Computed values

Q: What does HSE give for KClF6 (R-3m, No. 166) (+0.8% biaxial strain in the (11-20) plane)?
A: The calculated band gap is 4.5 eV.